First-principles data

CuZr6N4 in Cmcm / r²SCAN / DOS at the Fermi level 0.32 per eV per atom
Tl3FeO6 in Cmc21 / r²SCAN / DOS at the Fermi level 0.040 per eV per atom